Simulation summary

Task: estimate the r2SCAN result for an In atom (bonded to 5 O; to 6 O without the defect; 2.98 Å from the defect) at an O vacancy holding one H (charge +1; as H on metal; the missing O was bonded to 1 In, 1 Ga and 2 Zn; nearest metals Zn at 1.7 Å, Zn at 1.8 Å, Ga at 2.1 Å, In at 3.0 Å and Zn at 3.2 Å) in non-crystalline InGaZnO₄ formed by cooling at 3 kelvin per picosecond (remark: such values missed their lab check, which had only other elements; a learned potential made the glass; includes a lasting rearrangement of the glass).
Answer: ¹¹⁵In NMR quadrupolar coupling parameter C_Q -307 MHz and EFG asymmetry parameter η 0.70